Calculated properties

When Si_Ga-Li_Ga in GaN (charge 0, spin 1/2, about Cs symmetry, nucleus: Ga with 4 N at 1.93 to 1.96 Å, 1.94 Å from the atom with the most spin, mean of 2 alike) is calculated with r2SCAN on HSE06 geometries, the ⁶⁹Ga quadrupolar coupling constant CQ is 14.5 MHz and the Voronoi spin population of the atom is -0.007 electrons.